{"formula": "GaI2", "sg": "C2", "case": "Br substituting for I (site 2 of 2), 1 in 16", "xc": "vdW-DF-C09", "remark": "doubtful", "energy of substitution [eV]": -0.2}
{"formula": "Na3Ba3AsSb2", "sg": "P-62m", "case": "(10-10)-oriented surface, t_film = 7.2 Å", "xc": "PET-OMat-S (machine-learned potential)", "γ_surf [J/m²]": 0.5}
{"formula": "Ta5GaB2", "sg": "Fmmm", "case": "neutral Ga-on-Ta antisite defect (3-fold site), 32-atom simulation cell, with respect to the elemental phases", "xc": "r2SCAN", "E_f [eV]": 2.5}
{"formula": "HfAl3", "sg": "Fmmm", "xc": "LAK", "mean density of states in a window of roughly ±0.4 eV centred on E_F [states/eV per atom]": 0.311}
{"formula": "CaScPt2Ga2", "sg": "P-3m1", "xc": "PBEsol", "elastic constant C33 [GPa]": 75.34, "elastic constant C44 [GPa]": 27.17, "VRH Poisson's ratio": 0.326, "aggregate compressional wave velocity V_P [km/s]": 3.783, "S-wave velocity of the polycrystalline material [km/s]": 1.922, "θ_D from elastic constants [K]": 241.0}
{"formula": "Ti4CuGa5", "sg": "P4/m", "case": "(110)-oriented surface, t_film = 4.4 Å", "xc": "r2SCAN", "WF [eV]": 3.8}
{"formula": "RbKPb2I6", "sg": "R3", "case": "Se substituting for I (site 1 of 2), 1 in 18", "xc": "PBEsol", "remark": "doubtful: the moment doesn't fit the electron count, so bands are partly filled on this k-mesh", "theoretical largest spacing between adjacent energy levels near the Fermi level [eV]": 1.616, "theoretical E_gap (HOMO-LUMO) [eV]": 0.000}
{"formula": "Hf5In3", "sg": "P4/mmm", "xc": "MACE-MPA-0 (machine-learned potential)", "remark": "without LO-TO splitting", "highest Γ-point phonon frequency [cm⁻¹]": 139}
{"formula": "Rb2PdBr4Cl2", "sg": "I4/mmm", "xc": "sX-LDA", "theoretical E_g [eV]": 1.1}
{"formula": "MgAg2Cu", "case": "(110) film, thickness of about 11 Å, with substitution of the outermost Ag by Li", "xc": "r2SCAN", "WF [eV]": 3.7}
{"formula": "La3YBiSb3", "sg": "Amm2", "xc": "HSE06", "mean density of states in a window of roughly ±0.4 eV centred on E_F [states/eV per atom]": 0.093}
{"formula": "Sr3Sn4Sb", "sg": "I4/mcm", "case": "Ba substituting for Sr (11-fold site), 1 in 12", "xc": "r2SCAN+SOC", "mean density of states in a window of roughly ±0.4 eV centred on E_F [states/eV per atom]": 0.446}
{"formula": "ZnAlGaSe4", "sg": "Imma", "xc": "MACE-MPA-0+D3(BJ) (machine-learned potential)", "mean atomic volume [A^3/atom]": 21}
{"formula": "Ag2CrGaF8", "sg": "Cmmm", "xc": "HSE06", "unit cell dimension a [Å]": 7.427, "cell parameter along the b axis [Å]": 7.799, "c-axis lattice parameter [Å]": 6.095, "ρ [g cm⁻³]": 4.604, "average nearest-neighbour interatomic distance [Å]": 1.973, "minimum atomic pair distance r_min [Å]": 1.822}
{"formula": "WMoCr", "sg": "P3m1", "case": "(11-20) surface, 8.6 Å film", "xc": "HSEsol+SOC", "remark": "doubtful: it includes the strain energy of another functional's geometry", "γ_surf [J/m²]": 3.8}
{"formula": "CsRb3Zn2Sn2", "sg": "Pm", "case": "Zn-site Al, 1-in-8 replacement", "xc": "r2SCAN+D3(BJ)-ATM", "theoretical largest spacing between adjacent energy levels near the Fermi level [eV]": 0.236, "theoretical E_gap (HOMO-LUMO) [eV]": 0.236}
{"formula": "Co8Au", "sg": "I4/mmm", "xc": "r2SCAN", "B_0 [GPa]": 202}
{"formula": "Hf5PtZn4", "sg": "P4/mmm", "case": "(101)-oriented surface, t_film = 9.7 Å", "xc": "r2SCAN", "average nearest-neighbour interatomic distance [Å]": 2.770, "vertical distance between the film's topmost and bottommost nuclei [Å]": 9.399, "minimum atomic pair distance r_min [Å]": 2.688}
{"formula": "RuIr3Pt2Ni2Si8", "sg": "Cm", "xc": "N12", "E_f [eV per atom]": -0.7}
{"formula": "Mg6Ag2Ga", "sg": "P-3m1", "case": "neutral Ga-on-Ag antisite, 36-atom cell", "xc": "OFR2", "mean density of states in a window of roughly ±0.4 eV centred on E_F [states/eV per atom]": 0.314}
{"formula": "Sc3CP", "sg": "Cmcm", "xc": "r2SCAN", "unit cell dimension a [Å]": 3.523, "cell parameter along the b axis [Å]": 11.07, "c-axis lattice parameter [Å]": 8.533}
{"formula": "Ti5Se4", "sg": "I4/m", "case": "(110)-oriented surface, t_film = 6.8 Å", "xc": "r2SCAN", "mean density of states in a window of roughly ±0.2 eV centred on E_F [states/eV per atom]": 0.522}
{"formula": "YCu3O4", "sg": "Pm-3n", "case": "neutral Y vacancy, calculated in a cell of 32 atoms", "xc": "rMS-RPBEl", "mean density of states in a window of roughly ±0.4 eV centred on E_F [states/eV per atom]": 0.439}
{"formula": "Ni3Ti-type TiPt3", "case": "Pt-site Na (site 1 of 2), 2.78% Na doping", "xc": "r2SCAN", "remark": "doubtful: the average over energy may be far from the value at the Fermi level itself, and can even change the other way", "mean density of states in a window of roughly ±0.4 eV centred on E_F [states/eV per atom]": 0.498}